Computed values

scalar-relativistic Hartree-Fock predicts that the scandium–bismuth neutral-atom pair in isolation (lowest electronic state found, relative to the separated-atom limit) (remark: not checked against measurements; lacks spin-orbit coupling, which matters here) has an energy relative to the separated atoms at R = 1.8 Å of 11.95 eV, an energy relative to the separated atoms at R = 2 Å of 5.983 eV, an energy relative to the separated atoms at R = 2.2 Å of 2.852 eV and an energy relative to the separated atoms at R = 2.4 Å of 1.245 eV.

LAK + Boltzmann transport with a constant mean free path gives CaIn (I4/mmm, no. 139) (r2SCAN lattice parameters and atomic positions) (remark: not checked against measurements) a relative resistivity change in a transverse magnetic field (orbital effect, averaged over three axes, B times mean free path of 100 T nm) of 1.4 %, a relative resistivity change in a transverse magnetic field (orbital effect, averaged over three axes, B times mean free path of 1000 T nm) of 30 %, a longitudinal Lorentz-force magnetoresistance Δρ/ρ0 (three-axis mean, B × mean free path = 100 T nm) of 0.58 % and a longitudinal Lorentz-force magnetoresistance Δρ/ρ0 (three-axis mean, B × mean free path = 1000 T nm) of 9.5 %.

transition-state theory with Eckart tunneling on ωB97M-V//ωB97X-D3(BJ) gives the gas-phase reaction HfI4 + SiH(OSiH3)3 → HfHI3 + SiI(OSiH3)3 (second reactant: a molecular model of a hydride; surface modeled: silica) (remark: not checked against measurements; another of the model's groups binds in the highest saddle, which may lie too low) a log10(k∞/cm³ molecule⁻¹ s⁻¹) at 100 °C of -24.6, a log10(k∞/cm³ molecule⁻¹ s⁻¹) at 200 °C of -22.8, a log10(k∞/cm³ molecule⁻¹ s⁻¹) at 300 °C of -21.6 and a log10(k∞/cm³ molecule⁻¹ s⁻¹) at 400 °C of -20.7.

r2SCAN-D4//ωB97X-D3(BJ) gives the gas-phase electron-impact dissociative ionization Ag(allyl) + e⁻ → allyl⁺ + Ag + 2e⁻ (remark: not checked against measurements) a minimum energy thermochemically required for the reaction at 0 K of 9.46 eV.